Simulation summary

Calculations on RhNbO$_4$ in I4$_1$md with r2SCAN yield a mean phonon frequency (Rh) of 250 cm-1, a mean phonon frequency (Nb) of 223 cm-1 and a mean phonon frequency (O) of 470 cm-1.